Simulation summary

Calculations on the reaction Ru(EtCp)(NC4H4) → C11H12NRu* + H* (by C-H scission; Ru(EtCp)(NC4H4) = (ethylcyclopentadienyl)(pyrrolyl)ruthenium) on native oxide of molybdenum, modeled as amorphous MoO$_{3}$ with 4.1 OH per nm² (1.46 nm² cell, gas at 10 Pa) with transition-state theory on rev-vdW-DF2//r2SCAN+rVV10 (remark: this method missed its lab check on sticking probabilities; an upper limit; from a constrained structure, not a true saddle; its electronic state is in doubt; one patch of a glass that a learned potential made; with estimated vibrations) yield a log10 of the rate constant of the reaction from the adsorbed state in s⁻¹ (250 °C) of -13.9.